Computed values

When diffusion of the Si vacancy along the coincidence interface of Si-terminated CoSi2(111) with Si-terminated 3C-SiC(111) (matched at 9:13 surface cells, rotated by 13.9°, SiC strained by 1.5% and 1.5%) is calculated with RPBE (remark: the same calculation in r2SCAN missed its lab check; an idealized interface), the segregation energy from the same defect in bulk CoSi2 (negative if bound) is -0.59 eV.